{"compound": "clean (111) surface of platinum", "system": "one impact of a neutral 14.3 eV Xe atom, θi = 45° from the normal, impact parameters b1 = 1.72 Å and b2 = 1.99 Å (both top-layer Pt), Ts = 0 K, depth = 0 at the topmost host atom, negative above", "method": "r²SCAN molecular dynamics", "remark": "one trajectory, not a mean", "slab KE at t = 299 fs [eV]": 2.20}
{"compound": "clean Si(100)-p(2×2) (buckled dimers) + 10.2 Cl/nm²", "system": "one impact of a neutral 25 eV Ar atom, incident along the normal, on a line that passes 1.55 Å from Cl 0.7 Å below the top and 1.81 Å from Cl 1.9 Å below the top, slab at 0 K, depths below the host's highest atom, negative above it", "method": "r²SCAN molecular dynamics", "remark": "one trajectory, not a mean", "slab KE at t = 1.2 fs [eV]": 0.00, "slab KE at t = 7.1 fs [eV]": 0.00, "slab KE at t = 13 fs [eV]": 0.01, "slab KE at t = 19.1 fs [eV]": 0.18, "slab KE at t = 25.7 fs [eV]": 1.64, "slab KE at t = 32.9 fs [eV]": 4.16}